Simulation summary

formula & case & method & remark & summed spin population Σρ(In) [electrons] & summed spin population Σρ(P) [electrons] \\
\hline
InP & In$_{P}$, charge state +2, S = 1, approximately C_3v symmetry & DD-PBE0 on HSE06 geometries & the ground state is unsure & 1.28 & 0.71 \\